Computed values

Crystal; System; Method; Remark; Result
clean (001) face of TiSi2 in the C54 structure; "surface Ti atom (bonded to 8 Si, and to Cl of the adsorbate; level with the adsorbate-free surface's top heavy atom; one of 3 alike) beside reacted SiHCl3 (split into Cl2HSi (on Si and Ti) and Cl (on Ti)), adsorbed at an areal density of 0.64/nm²"; r2SCAN ΔSCF on r2SCAN+rVV10 geometries; "its lab check passed, but had no case like this; the thin slab distorts; the surface is metastable, as it has a lower form; other products may be lower"; "Ti 2p3/2 CLS relative to the substrate component 0.58 eV; initial-state contribution to the substrate-referenced titanium 2p3/2 binding-energy shift 0.95 eV; Ti 2p3/2 XPS shift due to final-state effects, measured from the substrate's own peak -0.37 eV"
TiN(111), with a full layer of O in the places of the next N, and H on one O in three; "surface Ti atom (bonded to 3 O, and to 2 Cl of the adsorbate; 1.0 Å above the adsorbate-free surface's top heavy atom) beside reacted Cl2 (split into 2 × Cl (on Ti)), coverage 1.08 per nm²"; RPBE ΔSCF on r2SCAN+rVV10 geometries; "its lab check passed, but had no case like this; an idealized termination; other products may be lower"; Ti 2p3/2 CLS relative to the substrate component 1.17 eV
bare r-TiO2(110) (rutile phase); "surface Ti atom (bonded to 5 O, and to N of the adsorbate; 1.1 Å below the adsorbate-free surface's top heavy atom) beside the adsorbed product of the step Hf(NMe2)4 → Hf(NMe2)3* + NMe2*, adsorbed at an areal density of 0.87/nm²"; PBEsol ΔSCF on r2SCAN+rVV10 geometries; "its lab check passed, but had no case like this; the product may have lower forms; less sure, as electrons probably drifted into a level that the hole pulls down; less sure for a transition metal in a compound"; Ti 2p3/2 CLS relative to the substrate component 0.07 eV